We ran r2SCAN+DMFT at 600 K with a fixed double counting on Mn2GaPo (I4/mmm) (double counting: fixed, kelvin: 600) and found that its spectral weight on magnetic ions normalised to the total at the poorer edge of the DMFT energy gap, assigned 0 if there is no gap or a broad band sets it is 0.00 %.
When Ru₅Co₂ (No. 166) is calculated with r2SCAN, the computed bandgap energy is 0.00 eV.
When the (110) surface of CrTcOF5 (P2/c) is calculated with r2SCAN+U, the E_surf is 0.82 J m-2.
We ran r2SCAN+rVV10 on RuGa₂OS₂ (No. 7) and found that its net spin moment is 0.00 μ_B/atom.